Calculated properties

compound; symmetry; system; functional; electronic DOS in a window of about ±0.4 eV centered on the Fermi energy [states/eV per atom]
C15 TaV₂; Fd3̄m, cubic; -; DFT-LDA; 1.221
Ti4ZnN2; Cmcm; neutral Ti vacancy (14-fold site), 42-atom cell; r2SCAN+D3(BJ); 0.486